Computed values

1. the aqueous cleavage of the Si-N bond of Si(CH3)2(NH2)-NHSiH3 (a cluster model of SiCN) by HF2⁻ with NH4⁺, 3 further explicit waters, etchant at 1 mol/L, its parts already together, associative path: ωB97M-V/C-PCM//B3LYP-D4 (remark: this method missed its lab check; in ωB97M-V/SMD it lies below a neighboring minimum, so is no barrier from that side) Gibbs energy ΔG of transition state 2 (transfer of hydrogen) relative to the infinitely separated reactants at 25 °C 25.3 kJ/mol
2. amorphous indium gallium oxide with an atomic In:Ga ratio of 1:2, hydroxyl's O at interstitial H (charge +1): HSE06 on r²SCAN geometries (remark: such values missed their lab check; a learned potential made the glass; some sites aren't minima in HSE06; some sites include a lasting rearrangement of the glass) ¹⁷O C_Q magnitude (mean of the 10 sites with 1 In and 1 Ga neighbors) 6.58 MHz, ¹⁷O C_Q magnitude (mean of the 4 sites with 1 In and 2 Ga neighbors) 5.46 MHz
3. ordered Hf0.5Zr0.5O2 (Pc), defect pair of a tungsten atom occupying a hafnium lattice site and a nitrogen atom occupying an oxygen lattice site, polar orthorhombic phase, Hf and Zr in alternate (001) planes, charge 0, spin 1/2, on the O site with 2 Hf and 1 Zr at a mean 2.11 Å, about C1 symmetry, nucleus: O with 1 W at 1.99 Å and 2 Zr at 2.06 to 2.20 Å, 1.99 Å from the atom with the most spin: r²SCAN on HSE06 geometries (remark: in a test radical the isotropic part was over 25% off the all-electron value) isotropic hyperfine parameter a for ¹⁷O -4.53 MHz, ¹⁷O dipolar hyperfine coupling T (A∥ = a_iso + 2T) -5.86 MHz
4. a single Bi adatom at a close-packed step of Cu(100): transition-state theory on r²SCAN+rVV10 (remark: this method missed its lab check on barriers) terrace diffusion hop rate per path at 25 °C 950 s⁻¹, terrace diffusion hop rate per path at 100 °C 69000 s⁻¹, terrace diffusion hop rate per path at 250 °C 9e+06 s⁻¹, terrace diffusion hop rate per path at 400 °C 1.3e+08 s⁻¹
5. MoN (Pnma), zinc diffusing by the vacancy mechanism, on Mo's site, paired with a vacancy of Mo, axes b < c < a: RPBE on r²SCAN geometries (remark: the same calculation in r2SCAN missed its lab check; the perfect host can distort, which makes this less sure; a structure wasn't relaxed in its final electronic state) Q at fixed vacancy concentration 2.59 eV
6. α-GaN, defect pair of a native gallium interstitial and a cadmium atom occupying a gallium lattice site, charge +1, spin 1/2, about Cs symmetry, nucleus: Ga with 3 N at 1.93 to 2.02 Å, 1 Cd at 2.43 Å and 5 Ga at 2.46 to 2.60 Å, part of the defect and with the most spin: PBEsol on HSE06 geometries (remark: this charge is never the stable one) ⁶⁹Ga quadrupolar coupling constant CQ -17.8 MHz, spin density integrated over the atom's Voronoi cell 0.268 electrons
7. diffusion of the interstitial B along the (211) twin boundary in C11b MoSi2: r²SCAN (remark: not checked against measurements; some host atoms leave their sites in the lowest form) migration activation energy Ea,m parallel to [1-20] 1.18 eV, migration activation energy Ea,m parallel to [21-5] 1.18 eV, migration barrier along the easiest direction, referenced to bulk -0.97 eV, migration barrier in the easiest direction minus the bulk's, plus the segregation energy -2.17 eV
8. diamond-cubic Ge (Fd-3m), defect pair of lithium in an interstitial position and a vacancy, net spin 1 μB at charge -2 and 0 μB at charge -3: r²SCAN (remark: less sure for a partly filled level; depends on the cell's size; such energies were too low in their lab check) optical ionization energy (vertical) for electron detrapping from charge -3 0.10 eV, vertical transition energy for radiative hole capture, initial charge state -3 0.35 eV, vertical photoionization energy for hole emission from charge state -2 0.42 eV